{"formula": "amorphous form of InGaZnO4", "case": "Zn atom (bonded to 3 O and 1 H; to 5 O without the defect; 1.77 Å from the defect) at an O vacancy holding one H (charge -1; as H on metal; the missing O was bonded to 1 In, 1 Ga and 2 Zn; nearest metals Zn at 1.9 Å, Zn at 2.1 Å, In at 2.7 Å, Ga at 2.7 Å and Zn at 3.1 Å)", "xc": "HSE06 on r2SCAN geometries", "remark": "such values missed their lab check; a learned potential made the glass; metals trap two of the electrons, and in HSE06 such forms are almost never as stable as charge +1", "nuclear quadrupole coupling constant C_Q of ⁶⁷Zn [MHz]": -32.1}